Crystal & Symmetry & System & Theory & Remark & Width-normalised Sharvin conductance G$_{Sh}$/W [G₀/nm] & Ballistic conductance per unit cross-sectional area [×10¹⁵ S/m²] & (G$_{bal}$/A)/(G$_{bal}$/A)_bulk & Conductivity normalised by its bulk value at the same constant τ & Ballistic conductance relative to the clean film along the same crystal direction \\
\hline
NiAl & Pm$\bar{3}$m, #221 & suspended (111)-oriented film, 0.74 nm in thickness,, 9 atomic layers, both faces Al-terminated, with 7.1 N atoms/nm² adsorbed in an ordered layer on the top face, 300 K, current along [10-1] & RPBE on rescaled r²SCAN geometries & not checked against measurements & 5.63 & 0.576 & 0.578 & 0.322 & 0.566 \\